Calculated properties

BeCdSn2SbAs3 (space group Cm, no. 8) / MACE-MPA-0 (machine-learned potential) / V/N: 27.1 A^3/atom